DFT results

r2SCAN gives La5AgS8 (I-4, #82) an electron effective mass of 0.81 m_e.
PBEsol gives orthorhombic BeSiN2 (Pna21, #33) (-1.5% biaxial strain in the (010) plane, other dimensions held) an electron effective mass of 0.46 m_e.
r2SCAN+rVV10 gives beta-Si3N4 (P63/m) (-1.6% uniaxial strain along [0001]) an electron effective mass of 0.68 m_e. In experiments on Si3N4 (amorphous), the electron mass is 0.5 m_e (film, approximate value).
mBJ gives Rb3TcO4 (I-42m, #121) (-2% uniaxial strain along [100]) an electron effective mass of 3.16 m_e.
PBEsol gives tetragonal Zn3P2 (at 5 GPa) (remark: doubtful: the gap is so narrow that the bands may be inverted) an electron effective mass of 0.18 m_e.
r2SCAN gives BaAgAlF6 (P312) an electron effective mass of 0.62 m_e.
LDA gives Na2ZnSiS4 (Pc, #7) (on the lattice of Ag2ZnSiS4) an electron effective mass of 0.30 m_e.
rev-vdW-DF2 predicts that InAlO3 (R3c, #161) (-0.5% biaxial strain in the (0001) plane) has an electron effective mass of 0.30 m_e.
HISS predicts that C24H56BiI9N4 (P-1, #2) (+3% uniaxial strain along [010]) has an electron effective mass of 5.46 m_e.
PBEsol predicts that AgVF6 (R-3, #148) (remark: doubtful) has an electron effective mass of 2.87 m_e.
PBEsol predicts that CsCuF6 (R-3, #148) (on the lattice of CsAuF6) (remark: doubtful) has an electron effective mass of 3.82 m_e.
AM05 predicts that CsZn2I5 (C2, #5) has an electron effective mass of 0.40 m_e.